Relaxed structures from a DFT study of interstitial H near the interface of amorphous ZrO2 on amorphous Al2O3

They can include metastable forms and reference structures, such as a clean host or a free molecule. Learned potentials proposed many of the starting structures, and made any amorphous part.

A periodic cell (Al52HO158Zr40, net moment 1 μB), relaxed in r2SCAN:
251
Lattice="11 0 0 0 11 0 0 0 23.5601" pbc="T T T"
O 0.721 4.512 0.1
Zr 0.026 6.541 0.189
Zr 1.127 9.479 0.278
Zr 4.618 2.242 0.431
O 2.317 0.15 0.49
O 9.612 3.081 0.505
O 3.857 5.357 0.484
O 6.971 7.182 0.51
Zr 8.101 1.794 0.796
O 9.885 8.161 1.004
Zr 7.931 8.863 1.037
Zr 4.428 9.997 1.032
O 1.383 7.647 1.433
O 4.331 7.724 1.436
O 8.508 10.914 1.363
O 0.858 1.938 1.636
O 7.453 4.937 1.584
O 6.228 9.775 1.778
Zr 5.403 5.738 1.914
O 4.303 1.027 1.984
O 4.993 3.63 2.034
O 10.205 5.754 2.081
Zr 10.995 3.786 2.162
O 0.59 9.955 2.25
O 6.923 1.609 2.545
O 3.19 9.811 2.648
Zr 2.019 0.586 2.749
Zr 10.648 8.176 2.929
O 1.652 4.313 3.014
O 8.477 8.973 3.09
Zr 2.974 7.863 3.236
O 6.691 6.694 3.349
Zr 8.34 5.341 3.388
O 3.956 6.085 3.381
Zr 7.406 10.784 3.402
Zr 5.173 2.326 3.609
O 9.531 3.585 3.619
O 1.206 7.05 3.943
O 3.274 1.574 4.105
O 9.031 0.702 4.23
O 6.976 3.932 4.213
O 9.444 6.981 4.321
O 0.962 0.741 4.465
O 6.087 9.599 4.469
Zr 2.71 4.875 4.584
O 4.439 3.848 4.742
O 10.977 9.046 4.83
Zr 7.497 7.952 4.869
O 6.479 1.462 5.136
Zr 8.351 2.503 5.054
O 3.448 8.377 5.102
Zr 10.389 10.827 5.545
O 1.74 3.356 5.61
O 7.568 5.997 5.697
O 8.549 9.556 5.714
Zr 0.132 7.155 5.787
Zr 2.341 1.389 5.981
Zr 5.881 4.745 6
O 1.714 5.863 6.117
Zr 4.791 9.43 6.144
O 4.18 0.403 6.278
O 10.056 1.967 6.289
O 10.238 5.405 6.438
O 4.23 5.908 6.474
O 6.468 8.279 6.625
O 7.768 3.514 6.717
O 1.323 10.837 6.773
O 4.92 3.235 7.196
Zr 0.728 4.13 7.219
Zr 5.783 1.367 7.448
O 1.05 8.037 7.387
O 7.804 0.768 7.598
Zr 8.487 5.345 7.596
Zr 7.865 9.534 7.65
O 9.958 10.439 7.597
Zr 2.915 6.87 7.682
O 1.616 2.344 7.904
O 8.951 7.529 7.897
O 3.723 8.74 7.944
O 5.845 10.306 7.948
O 6.436 5.303 7.992
Zr 9.536 1.599 8.258
O 10.018 3.745 8.424
Zr 0.764 9.833 8.445
O 1.575 5.435 8.529
O 3.986 0.983 8.867
Zr 5.109 4.195 9.029
O 6.188 2.386 9.24
O 4.115 6.053 9.419
O 0.035 0.755 9.513
Zr 4.321 10.038 9.53
O 8.609 5.582 9.627
O 8.47 9.507 9.636
Zr 2.257 1.765 9.777
O 3.228 3.644 9.779
O 2.202 10.411 9.831
Zr 9.43 7.505 9.964
O 0.081 8.704 10.045
O 8.941 2.176 10.126
O 5.823 8.497 10.143
O 2.309 7.412 10.268
Zr 2.135 5.341 10.492
O 0.829 3.723 10.647
Zr 9.622 4.064 10.628
O 5.789 10.961 10.72
Zr 5.643 1.904 11.143
O 5.623 4.059 11.071
O 10.661 6.086 11.103
Zr 4.516 7.269 11.072
Zr 7.27 9.674 11.237
Zr 10.182 0.842 11.451
O 3.713 1.623 11.451
O 3.703 9.106 11.461
O 8.415 7.882 11.635
Zr 1.581 8.952 11.565
O 1.294 1.434 11.759
O 8.193 0.402 11.972
O 8.268 4.469 12.174
O 3.263 5.923 12.197
O 6.177 6.568 12.229
O 10.185 2.717 12.277
Al 6.543 4.837 12.296
O 10.947 10.103 12.297
Al 0.891 3.171 12.368
Al 2.747 1.226 12.908
Al 10.787 6.292 12.875
O 6.472 2.151 12.976
O 1.157 7.463 13.026
Al 7.542 7.372 13.149
O 0.687 4.786 13.214
O 6.949 9.124 13.212
O 2.122 10.47 13.397
Al 8.12 1.37 13.546
O 2.237 2.908 13.539
O 9.117 6.345 13.705
O 4.26 0.645 13.818
Al 2.761 6.599 13.8
O 9.814 0.74 13.88
O 6.631 4.634 14.062
Al 8.421 4.573 14.145
O 3.57 8.195 14.144
Al 0.324 10.679 14.052
Al 5.62 1.545 14.42
Al 3.588 10.019 14.426
O 8.664 2.843 14.479
O 4.385 5.864 14.661
O 7.03 0.494 14.753
Al 1.535 4.091 14.832
O 6.774 7.311 14.922
Al 6.856 9.726 14.87
O 0.87 1.204 15.058
Al 10.24 2.13 15.09
O 1.953 5.836 15.248
Al 4.916 7.533 15.182
Al 5.404 4.618 15.311
O 10.827 9.647 15.398
O 10.847 3.839 15.499
O 5.185 9.504 15.464
O 5.215 2.818 15.586
O 8.235 9.18 15.83
O 3.068 10.802 15.95
O 8.436 5.218 15.971
Al 8.215 7.305 16.072
Al 2.189 1.339 16.212
O 2.394 3.195 16.162
O 9.987 7.084 16.387
O 9.668 1.231 16.508
Al 9.334 10.43 16.528
Al 10.249 5.191 16.613
Al 0.057 8.459 16.684
O 4.306 7.353 16.844
Al 2.264 6.256 16.984
O 5.848 4.898 17.061
Al 4.344 10.294 17.168
Al 5.5 2.398 17.348
O 1.628 7.925 17.335
O 5.296 0.721 17.489
O 7.244 2.855 17.55
Al 7.635 4.671 17.504
O 0.713 5.521 17.556
Al 8.524 1.671 17.738
O 7.362 7.151 17.659
O 10.339 9.696 17.814
O 8.019 10.996 17.778
O 2.45 1.543 17.924
Al 2.508 3.387 17.954
Al 5.615 7.61 17.976
O 9.568 4.37 18.105
O 3.172 5.176 18.075
O 5.53 9.33 18.192
O 2.969 10.069 18.389
O 4.375 3.153 18.573
Al 4.878 4.97 18.619
Al 6.873 10.256 18.85
Al 2.124 8.658 18.87
O 1.136 3.55 19.13
Al 0.125 5.061 19.229
O 9.149 2.043 19.316
O 7.605 5.125 19.252
O 5.301 6.575 19.335
Al 2.659 0.513 19.425
Al 8.029 6.97 19.42
Al 10.659 10.369 19.422
O 9.757 6.837 19.641
O 7.689 8.87 19.642
O 0.828 0.624 19.726
Al 8.793 3.829 19.761
O 0.66 8.973 19.828
O 6.681 0.425 20.244
O 1.105 6.219 20.234
O 3.027 7.918 20.171
Al 0.947 2.304 20.371
O 5.308 4.419 20.421
O 2.705 2 20.464
Al 3.935 3.212 20.574
Al -0.001 7.55 20.618
O 9.435 10.776 20.6
Al 8.244 1.267 20.691
O 10.226 4.229 20.734
O 3.734 10.648 20.74
O 7.792 3.017 21.006
Al 2.686 6.309 21.02
Al 5.768 6.059 21.105
O 7.279 6.985 21.124
Al 7.237 8.718 21.337
Al 3.964 8.903 21.34
Al 5.267 0.299 21.431
O 2.955 4.534 21.352
O 5.03 2.215 21.58
O 5.654 9.378 21.642
H 1.592 10.237 21.664
Al 6.35 3.445 21.815
O 4.383 6.938 21.877
O 0.411 2.396 22.081
O 0.08 8.077 22.32
Al 9.444 10.628 22.361
O 8.385 1.016 22.471
Al 10.325 3.854 22.542
O 6.427 5.06 22.513
O 8.331 9.28 22.589
O 2.028 6.405 22.744
O 9.395 5.501 22.933
O 3.18 8.882 23.042
Al 2.497 4.549 23.126
O 10.961 10.979 23.136
O 5.104 0.346 23.217
O 2.746 2.777 23.432
Al 1.248 1.54 23.467
O 6.545 2.722 23.49
Al 7.729 5.68 23.516
Al 3.54 7.081 23.509

A periodic cell (Al52HO158Zr40, net moment 1 μB), relaxed in r2SCAN:
251
Lattice="11 0 0 0 11 0 0 0 23.5601" pbc="T T T"
Al 1.516 1.874 0.039
Al 3.31 7.255 0.114
O 0.771 4.558 0.152
Zr 0.014 6.63 0.174
Zr 4.77 2.258 0.398
O 2.232 0.329 0.533
O 7.166 7.258 0.514
O 9.69 3.103 0.629
O 3.741 5.546 0.583
Zr 1.17 9.523 0.568
Zr 8.234 1.773 0.798
O 8.966 10.899 0.894
O 10.151 8.322 1.065
Zr 8.084 8.955 1.052
Zr 4.59 10.018 1.072
O 1.781 7.611 1.394
O 4.491 7.845 1.44
O 7.429 5.001 1.6
O 0.989 2.116 1.747
O 6.455 9.958 1.798
Zr 5.385 5.857 1.877
O 4.423 1.07 1.975
O 5.052 3.685 1.968
O 10.182 5.903 2.138
Zr 0.042 3.934 2.22
O 7.067 1.556 2.541
O 0.695 9.936 2.555
O 3.263 9.89 2.605
Zr 2.106 0.669 2.801
O 1.653 4.467 3.128
Zr 10.619 8.165 3.103
O 8.542 9.067 3.128
Zr 2.967 7.951 3.261
Zr 8.316 5.382 3.375
O 3.974 6.189 3.395
O 6.686 6.756 3.372
Zr 5.256 2.409 3.546
O 9.549 3.677 3.638
Zr 7.375 10.789 3.666
O 1.207 7.169 4
O 3.382 1.595 4.129
O 9.131 0.791 4.15
O 6.966 3.918 4.192
O 9.375 7.015 4.417
O 1.029 0.848 4.517
O 5.987 9.51 4.473
O 4.458 3.908 4.688
Zr 2.744 5.025 4.673
Zr 7.466 7.948 4.899
Zr 8.405 2.543 5.006
O 6.554 1.383 5.075
O 10.835 9.019 5.062
O 3.397 8.443 5.183
Zr 10.44 10.913 5.514
O 8.358 9.822 5.601
O 1.869 3.421 5.672
O 7.516 5.986 5.705
Zr 2.407 1.441 6.015
Zr 5.855 4.739 5.995
Zr 10.941 7.169 6.05
O 1.621 5.931 6.191
Zr 4.763 9.435 6.201
O 4.204 0.416 6.308
O 10.045 2.008 6.292
O 10.2 5.207 6.304
O 4.169 5.909 6.454
O 7.701 3.479 6.696
O 6.53 8.314 6.689
O 1.345 10.894 6.796
O 4.861 3.246 7.195
Zr 0.74 4.14 7.216
Zr 5.764 1.42 7.496
Zr 8.498 5.28 7.545
O 1.109 8.098 7.472
O 9.344 7.375 7.641
Zr 7.83 9.72 7.589
O 9.937 10.489 7.557
O 7.791 0.837 7.678
Zr 2.875 6.908 7.72
O 1.571 2.344 7.93
O 6.429 5.298 7.986
O 3.766 8.747 8.004
O 5.845 10.359 7.969
Zr 9.565 1.639 8.272
O 9.999 3.763 8.433
Zr 0.753 9.896 8.452
O 1.535 5.455 8.564
O 3.996 1.03 8.893
Zr 5.087 4.23 9.038
O 6.182 2.439 9.252
O 4.099 6.074 9.428
O 0.008 0.755 9.533
O 8.419 9.337 9.509
O 8.601 5.619 9.571
Zr 4.315 10.074 9.573
Zr 2.234 1.795 9.806
O 3.211 3.658 9.797
O 2.196 10.454 9.829
Zr 9.476 7.481 9.904
O 0.073 8.733 10.046
O 8.94 2.191 10.136
O 5.796 8.524 10.171
O 2.295 7.423 10.287
Zr 2.104 5.349 10.521
O 0.82 3.701 10.637
Zr 9.605 4.079 10.624
O 5.83 10.984 10.708
Zr 5.606 1.919 11.149
O 5.578 4.072 11.082
O 10.67 6.079 11.08
Zr 4.486 7.292 11.083
Zr 7.291 9.642 11.198
Zr 10.174 0.87 11.485
O 3.69 1.596 11.472
O 3.681 9.141 11.461
O 8.468 7.868 11.595
Zr 1.56 8.97 11.582
O 1.276 1.442 11.779
O 8.2 0.374 11.942
O 8.236 4.472 12.133
O 3.264 5.925 12.196
O 6.182 6.589 12.196
O 10.175 2.76 12.286
Al 6.518 4.859 12.28
O 10.929 10.108 12.298
Al 0.885 3.184 12.375
Al 2.723 1.22 12.939
Al 10.784 6.296 12.861
O 6.441 2.112 12.971
O 1.139 7.473 13.015
Al 7.564 7.366 13.116
O 0.723 4.813 13.18
O 6.98 9.118 13.165
O 2.097 10.458 13.396
Al 8.088 1.343 13.534
O 2.224 2.908 13.549
O 9.118 6.319 13.671
O 9.811 0.752 13.84
Al 2.751 6.586 13.799
O 4.218 0.637 13.858
O 6.621 4.643 14.035
Al 8.406 4.558 14.122
O 3.545 8.185 14.119
Al 0.305 10.669 14.063
Al 5.597 1.516 14.446
Al 3.56 9.999 14.437
O 8.628 2.826 14.457
O 4.384 5.878 14.64
O 7.018 0.46 14.729
Al 1.538 4.076 14.849
Al 6.844 9.69 14.845
O 6.771 7.323 14.882
O 0.849 1.19 15.067
Al 10.214 2.121 15.073
O 1.961 5.821 15.243
Al 4.901 7.544 15.169
Al 5.39 4.625 15.283
O 10.821 3.834 15.437
O 5.17 9.476 15.424
O 10.799 9.637 15.405
O 5.187 2.846 15.536
O 8.221 9.167 15.821
O 8.415 5.204 15.944
O 2.99 10.728 15.964
Al 8.182 7.305 16.071
Al 2.158 1.299 16.246
O 2.372 3.157 16.177
O 9.961 7.074 16.366
O 9.62 1.202 16.47
Al 9.311 10.406 16.545
Al 10.222 5.177 16.576
Al 0.028 8.452 16.698
O 4.266 7.363 16.831
O 5.822 4.87 17.039
Al 2.264 6.247 16.987
Al 4.284 10.307 17.193
O 5.221 0.755 17.304
Al 5.459 2.423 17.304
Al 7.609 4.598 17.445
O 1.589 7.904 17.36
O 7.216 2.811 17.48
O 0.71 5.462 17.486
O 7.281 7.158 17.62
Al 8.486 1.634 17.711
O 10.328 9.701 17.84
O 7.98 10.96 17.774
O 2.443 1.519 17.956
Al 2.52 3.36 17.968
O 9.569 4.278 18.05
Al 5.556 7.64 17.981
O 3.174 5.161 18.071
O 5.504 9.367 18.198
O 2.925 10.082 18.43
O 4.383 3.147 18.592
Al 4.887 4.968 18.633
Al 2.067 8.674 18.889
Al 6.904 10.191 18.892
O 1.139 3.505 19.117
Al 0.115 4.975 19.135
O 7.56 5.059 19.167
O 9.132 2.01 19.272
O 5.277 6.593 19.342
O 9.684 6.638 19.367
Al 7.936 6.88 19.365
Al 2.604 0.524 19.495
Al 10.608 10.367 19.501
O 7.679 8.775 19.635
Al 8.787 3.789 19.716
O 0.782 0.63 19.801
O 0.58 8.918 19.846
O 1.082 6.175 20.113
O 6.653 0.418 20.227
O 2.981 7.95 20.179
Al 10.856 7.402 20.339
Al 0.891 2.329 20.439
O 2.667 2.038 20.515
O 5.269 4.458 20.46
Al 3.898 3.246 20.634
O 9.317 10.745 20.604
Al 8.235 1.264 20.651
O 10.258 4.071 20.735
O 3.685 10.674 20.782
O 7.697 3.022 20.881
Al 2.623 6.362 21.003
O 7.25 6.903 21.119
Al 5.657 6.101 21.179
Al 7.211 8.649 21.337
Al 5.253 0.269 21.405
O 2.924 4.599 21.379
Al 3.913 8.911 21.389
O 5.016 2.25 21.63
O 5.626 9.352 21.56
Al 6.352 3.486 21.801
O 4.293 7.001 21.938
O 10.397 7.716 21.985
O 0.477 2.37 22.226
H 10.643 8.668 22.184
O 8.585 1.231 22.393
Al 9.377 10.662 22.471
Al 10.346 3.845 22.61
O 6.327 5.081 22.604
O 8.191 9.342 22.579
O 1.917 6.524 22.663
O 0.023 10.147 22.67
O 9.383 5.402 22.949
O 3.182 9.019 23.103
O 5.179 0.329 23.198
Al 2.518 4.697 23.151
O 6.678 2.719 23.46
O 2.923 2.964 23.48
Al 7.738 5.69 23.504

A periodic cell (Al52HO158Zr40, charge -1), relaxed in r2SCAN:
251
Lattice="11 0 0 0 11 0 0 0 23.5601" pbc="T T T"
O 0.729 4.505 0.072
Zr 1.132 9.584 0.133
Zr 0.006 6.535 0.209
Zr 4.648 2.226 0.444
O 9.609 3.054 0.493
O 3.841 5.389 0.495
O 6.828 7.143 0.488
O 2.424 0.093 0.731
Zr 8.109 1.769 0.797
O 9.69 7.955 1.096
Zr 7.83 8.802 1.094
Zr 4.356 9.999 1.077
O 1.288 7.754 1.362
O 4.243 7.776 1.448
O 8.381 10.873 1.393
O 0.926 1.911 1.532
O 7.464 4.95 1.557
O 6.154 9.737 1.848
Zr 5.414 5.761 1.899
O 4.41 1.052 2.033
O 5.009 3.663 2.025
Zr 0.018 3.698 2.124
O 10.221 5.614 2.054
O 0.579 10.002 2.272
O 6.995 1.688 2.593
Zr 2.011 0.598 2.778
O 3.254 9.853 2.839
Zr 10.67 8.303 2.884
O 1.684 4.279 2.977
O 8.458 9.026 3.133
Zr 8.408 5.345 3.322
O 6.748 6.721 3.315
Zr 2.993 7.905 3.307
O 3.982 6.121 3.395
Zr 7.362 10.801 3.383
Zr 5.189 2.361 3.608
O 9.546 3.542 3.603
O 1.201 7.098 3.878
O 3.268 1.624 4.117
O 7.004 3.975 4.209
O 8.989 0.674 4.281
O 9.465 6.991 4.279
O 0.931 0.789 4.497
Zr 2.718 4.859 4.535
O 6.088 9.611 4.514
O 4.46 3.88 4.738
O 10.998 9.08 4.837
Zr 7.515 7.957 4.875
Zr 8.349 2.514 5.034
O 6.448 1.508 5.164
O 3.443 8.295 5.226
O 1.737 3.377 5.61
Zr 10.381 10.839 5.57
O 7.573 6.035 5.733
Zr 0.138 7.173 5.725
O 8.592 9.498 5.771
Zr 2.337 1.413 5.986
Zr 5.917 4.747 5.997
O 1.722 5.883 6.053
Zr 4.8 9.442 6.171
O 4.173 0.411 6.288
O 10.048 1.988 6.294
O 10.242 5.446 6.446
O 4.259 5.891 6.51
O 6.466 8.291 6.649
O 7.771 3.536 6.708
O 1.332 10.854 6.791
O 4.916 3.244 7.192
Zr 0.729 4.16 7.204
Zr 5.783 1.382 7.435
O 1.032 8.046 7.36
O 7.803 0.774 7.596
Zr 8.492 5.367 7.609
Zr 2.928 6.894 7.61
O 9.964 10.46 7.626
Zr 7.862 9.53 7.674
O 1.611 2.373 7.904
O 6.451 5.305 8.009
O 8.92 7.541 7.95
O 3.712 8.758 7.978
O 5.836 10.322 7.964
Zr 9.534 1.614 8.255
O 10.024 3.766 8.427
Zr 0.772 9.825 8.439
O 1.599 5.465 8.494
O 3.972 1 8.88
Zr 5.095 4.218 9.013
O 6.177 2.404 9.233
O 4.104 6.079 9.424
O 0.043 0.784 9.519
Zr 4.312 10.058 9.545
O 8.607 5.588 9.648
O 8.471 9.53 9.664
Zr 2.239 1.775 9.775
O 3.222 3.655 9.778
O 2.193 10.419 9.845
Zr 9.425 7.517 9.987
O 8.933 2.187 10.123
O 0.078 8.715 10.051
O 5.816 8.512 10.158
O 2.296 7.427 10.314
Zr 2.137 5.358 10.471
Zr 9.62 4.07 10.627
O 0.829 3.739 10.652
O 5.785 10.98 10.734
Zr 5.619 1.927 11.13
O 5.615 4.079 11.063
O 10.659 6.095 11.114
Zr 4.5 7.284 11.078
Zr 7.26 9.686 11.251
Zr 10.178 0.847 11.448
O 3.695 1.636 11.458
O 3.7 9.126 11.476
Zr 1.575 8.963 11.576
O 8.406 7.894 11.653
O 1.28 1.44 11.768
O 8.193 0.408 11.978
O 8.261 4.475 12.176
O 3.251 5.913 12.199
O 6.166 6.579 12.234
O 10.177 2.722 12.274
Al 6.537 4.849 12.289
O 10.931 10.106 12.305
Al 0.883 3.181 12.371
Al 2.732 1.23 12.912
Al 10.781 6.296 12.885
O 6.457 2.15 12.966
O 1.147 7.468 13.046
O 0.667 4.786 13.232
Al 7.529 7.378 13.16
O 6.936 9.129 13.225
O 2.107 10.47 13.397
Al 8.11 1.375 13.543
O 2.224 2.91 13.546
O 9.108 6.349 13.711
O 4.243 0.645 13.822
Al 2.748 6.593 13.801
O 9.803 0.744 13.887
O 6.623 4.638 14.055
Al 8.412 4.576 14.139
O 3.561 8.191 14.141
Al 0.307 10.679 14.059
Al 5.607 1.546 14.413
Al 3.576 10.014 14.421
O 8.654 2.846 14.48
O 4.376 5.866 14.662
O 7.019 0.5 14.751
Al 1.523 4.084 14.842
O 6.764 7.303 14.927
Al 6.846 9.735 14.879
O 0.857 1.199 15.067
Al 10.226 2.124 15.1
Al 4.907 7.534 15.183
Al 5.4 4.623 15.306
O 1.946 5.828 15.255
O 10.815 9.644 15.411
O 10.836 3.828 15.509
O 5.175 9.498 15.461
O 5.204 2.828 15.569
O 8.224 9.175 15.832
O 3.045 10.78 15.944
O 8.426 5.214 15.969
Al 8.204 7.296 16.076
Al 2.184 1.327 16.214
O 2.382 3.185 16.166
O 9.976 7.076 16.389
O 9.648 1.218 16.511
Al 9.328 10.415 16.542
Al 10.236 5.18 16.618
Al 0.045 8.45 16.694
O 4.302 7.355 16.846
Al 2.248 6.243 16.992
O 5.85 4.896 17.054
Al 4.329 10.282 17.165
Al 5.486 2.389 17.327
O 1.615 7.912 17.338
O 5.282 0.714 17.425
O 7.23 2.835 17.539
Al 7.634 4.644 17.499
O 0.696 5.514 17.563
Al 8.505 1.649 17.745
O 7.355 7.152 17.665
O 10.326 9.677 17.832
O 8.011 10.971 17.79
O 2.469 1.53 17.918
Al 2.511 3.368 17.962
Al 5.607 7.606 17.982
O 9.552 4.34 18.092
O 3.166 5.166 18.072
O 5.527 9.328 18.197
O 2.95 10.056 18.376
O 4.377 3.145 18.552
Al 4.875 4.955 18.611
Al 2.108 8.65 18.872
Al 6.88 10.225 18.873
O 1.129 3.537 19.125
Al 0.127 5.051 19.239
O 7.601 5.103 19.245
O 9.135 2.02 19.319
O 5.299 6.559 19.332
Al 2.653 0.5 19.428
Al 8.021 6.944 19.423
Al 10.659 10.358 19.445
O 9.751 6.825 19.634
O 0.813 0.63 19.667
O 7.685 8.839 19.667
Al 8.796 3.812 19.76
O 0.662 8.967 19.854
O 6.683 0.42 20.231
O 1.102 6.222 20.234
O 3.033 7.912 20.154
O 2.703 2.006 20.442
Al 0.94 2.279 20.366
O 5.31 4.395 20.405
Al 3.935 3.202 20.589
Al 10.981 7.541 20.628
O 9.436 10.749 20.639
Al 8.244 1.246 20.703
O 10.223 4.235 20.721
O 3.774 10.655 20.681
O 7.818 3.004 21.027
Al 2.684 6.315 21.022
Al 5.744 6.031 21.106
O 7.27 6.939 21.131
O 2.961 4.539 21.349
Al 3.956 8.928 21.308
Al 5.274 0.285 21.433
Al 7.208 8.667 21.355
O 5.045 2.198 21.577
O 5.648 9.367 21.616
Al 6.362 3.418 21.817
O 4.374 6.924 21.869
O 0.38 2.38 22.065
H 1.653 0.099 22.195
O 0.019 8.082 22.326
Al 9.349 10.559 22.398
O 8.292 0.954 22.476
Al 10.329 3.839 22.537
O 6.399 5.028 22.508
O 8.256 9.21 22.642
O 2.016 6.419 22.738
O 9.375 5.485 22.918
O 3.18 8.905 22.983
Al 2.504 4.549 23.122
O 5.077 0.317 23.226
Al 1.39 1.443 23.317
O 2.799 2.761 23.379
O 10.703 10.87 23.39
O 6.558 2.709 23.5
Al 7.707 5.686 23.484
Al 3.52 7.11 23.495
